[PBEsol on r²SCAN+rVV10 geometries] slab model of the orthorhombic Pca21 HfO2 (100) surface (free-standing, 6 cation layers), c-axis polarization, clean 1×2 cell, 1 substitutional La on Hf and 1 substitutional F on O per 51 Å² cell, dopants in the surface layer of cations (remark: the same calculation in r2SCAN+rVV10 missed its lab check; the doped film is only metastable): segregation energy from the film's middle (negative if favorable) = -2.348 eV per La
[transition-state theory with Eckart tunneling on ωB97M-V//ωB97X-D3(BJ)] gas-phase oxidative addition WCp2 + HBr → WHCp2Br (remark: this method missed its lab check on rates; needs a change of spin, so may be far slower; may be far slower at low pressure; a path in another spin may be far faster; strong spin-orbit coupling is left out): log10 of the rate constant in cm³ molecule⁻¹ s⁻¹ (100 °C, singlet path, high-pressure limit) = -17.8, log10 of the rate constant in cm³ molecule⁻¹ s⁻¹ (200 °C, singlet path, high-pressure limit) = -16.9, log10 of the rate constant in cm³ molecule⁻¹ s⁻¹ (300 °C, singlet path, high-pressure limit) = -16.3, log10 of the rate constant in cm³ molecule⁻¹ s⁻¹ (400 °C, singlet path, high-pressure limit) = -15.8
[HSE06 on r²SCAN geometries] amorphous Ga-Zn-O with Ga:Zn = 1:5, Zn atom (neighbours O at 1.93, 1.97 and 2.04 Å; nearest metal Zn at 2.75 Å; 2.04 Å from the defect) at an O vacancy holding one H (charge 0; as H on metal; the missing O was bonded to 4 Zn; nearest metals Zn at 2.0 Å, Zn at 2.0 Å, Zn at 2.1 Å, Zn at 2.3 Å and Zn at 3.5 Å) (remark: a learned potential made the glass; it may ionize in a larger cell; this form is never the stable one in HSE06): net s spin on the atom (in its PAW sphere) = 0.071 electrons, net p spin on the atom (in its PAW sphere) = 0.059 electrons, net d spin on the atom (in its PAW sphere) = 0.008 electrons
[PBEsol ΔSCF on HSE06 geometries] SiO2 on (110) silicon, Si atom (bonded to 2 O at 1.61 to 1.62 Å and 2 Si at 2.30 to 2.33 Å; bonded to the added O; 1.1 Å into the Si from the interface) at interstitial O (charge 0; 0.7 Å into the Si from the interface) in a stack (remark: atoms' shifts narrowly missed their lab check; one small model of the interface; the frozen core made Si's shifts 12% too large in test molecules): core-level Si 2p binding-energy shift (relative to the mean line inside the Si without the defect) = 1.03 eV, initial-state part of the Si 2p shift (relative to the mean line inside the Si without the defect) = 0.30 eV, final-state (screening) part of the Si 2p shift (relative to the mean line inside the Si without the defect) = 0.73 eV
[r²SCAN+rVV10] Si(100)-(2×1), with one OH and one H on each dimer, and every OH on the same side of the row, C atom (in a molecule with no bond to the surface; bonded to 2 H and 2 C; one of 2 alike) of intact adsorbed BuNH2, coverage 0.85 per nm² (remark: the surface is metastable, as it has a lower form): bond length C-H = 1.10 Å, bond length C-C = 1.52 Å, height above the adsorbate-free surface's top heavy atom = 2.4 Å
[ωB97M-V/SMD//B3LYP-D4] the intermediate in the aqueous oxidation of the Si-Si bond of SiH(OSiH3)(SiH3)-SiH3 (a cluster model of silicon's native oxide) by H2SO5, 3 further explicit waters, etchant at 1 mol/L, its parts already together, multistep oxidation; at this point: adduct: Si-Si Wiberg bond order (bond to the leaving group) = 0.92, intrinsic atomic orbital charge on the central Si = 0.71 e, intrinsic atomic orbital charge on the leaving Si = 0.37 e
[rev-vdW-DF2] scission of surface-bound CCHCH2CCCHCHC into surface-bound CCH2CHC and CCHCHC on Rh(211) predosed with O to 5.6 atoms/nm², cell cross-section 1.07 nm^2 (remark: this method missed its lab check on clean surfaces' barriers; the layer rearranges into a higher form than its reference, and a lower one may exist; the barrier may be too high, as the path starts above the reactants' lowest state; the saddle has no imaginary mode on a rigid slab; the surface itself rearranges; the search may have missed a lower arrangement of the layer): reverse activation barrier from the separately adsorbed products = 1.61 eV
[DFT (r2SCAN)] TiSi in Pnma, dissolved Fe, rich limits set by the pure elements or spontaneous vacancies, ignoring other compounds (remark: not checked against measurements): equilibrium activation energy of diffusion as an interstitial, from its most stable site (Ti-rich) = 4.06 eV, equilibrium activation energy of diffusion as an interstitial, from its most stable site (Si-rich) = 3.48 eV
[TASK] near-interface O vacancy in a-Al2O3/β-Ga2O3(-201), d = 3.7 Å from interface 1 into a-Al2O3, local coordination 3 × Al (remark: one site in one model; a metastable level in HSE06; a lower structure may be missing; the same calculation in HSE06 missed its lab check): transition level above valence band of β-Ga2O3 (+2/+1) = 3.79 eV
[HSE06 on r²SCAN geometries] amorphous In-Ga-O with In:Ga = 1:2, Ga atom (with a share of the trapped electrons; neighbours O at 1.92, 1.94, 2.04 and 2.21 Å; nearest metal Ga at 2.64 Å; 1.66 Å from the defect) at an O vacancy (charge 0; the missing O was bonded to 1 In and 3 Ga; nearest metals Ga at 1.6 Å, Ga at 1.7 Å, Ga at 2.3 Å, In at 2.7 Å and Ga at 3.2 Å) (remark: such values missed their lab check; a learned potential made the glass): quadrupole coupling C_Q of ⁷¹Ga = -17.6 MHz, field-gradient asymmetry η = 0.75
[PW6B95-D3(BJ)//ωB97X-D3(BJ)] WOCl4(g) + CH3C(O)OH(g) → WO(CH3C(O)O)Cl3(g) + HCl(g) (remark: the same calculation in ωB97M-V missed its lab check on transition metals' reaction enthalpies): reaction enthalpy at 298 K = -15.8 kJ/mol
[ωB97X-D3(BJ)] reactant complex of the gas-phase abstraction Rh(EtCp)(CO)2 + OH → Rh(cyclo[C(CHCH3)CHCHCHCH])(CO)2 + H2O, S = 1/2: entropy at 298 K and 1 bar relative to the separated reactants = -134.7 J/(mol K), Rh-O distance (additional bond between the two reactants) = 2.31 Å, Rh-O Mayer bond order (additional bond between the two reactants) = 0.60, total Hirshfeld charge on the first reactant's atoms = 0.34 e, net spin population on the first reactant's atoms = 0.64